compound & space group & system & method & electron affinity χ [eV] \\
\hline
tetragonal Al2BP2As (1 0 0) surface & I-4m2 & 3.6 Å thick film & HSEsol & 3.26 \\
hexagonal AuCaAs (11-20) surface & P63mc & 6.6 Å thick film & PBEsol & 3.43 \\